With r2SCAN meta-GGA, we obtain for YRuGa4 (space group P21/m) an absorption cross section per particle volume (C_abs/V) for a small sphere immersed in water, 400 to 700 nm of 13 μm²/μm³ and an absorption cross section per particle volume (C_abs/V) for a small sphere immersed in water, 700 to 1350 nm of 4.3 μm²/μm³.
With r2SCAN meta-GGA, we obtain for Zr4PdSn (space group P4/mcc) an absorption cross section per particle volume (C_abs/V) for a small sphere immersed in water, 400 to 700 nm of 17 μm²/μm³ and an absorption cross section per particle volume (C_abs/V) for a small sphere immersed in water, 700 to 1350 nm of 5.2 μm²/μm³.